DFT results

Formula  Space group  Case  Theory  Cell volume per atom [Å³ per atom]
ordered AlP₀.₅As₀.₂₅Sb₀.₂₅  Pmm2  under uniaxial strain of +0.5% in the [100] direction  PET-MAD-S 1.6 (machine-learned potential)  23.2
SnSi₂  Imm2  -  PBEsol  24.4
ordered W₀.₅Mo₀.₅S₂  Pm  +0.5% (001) biaxial strain  GFN1-xTB (tight binding)  17.3
SnCdSe2  P4/mmm  +1.2% uniaxial strain along [001]  PBE  25.8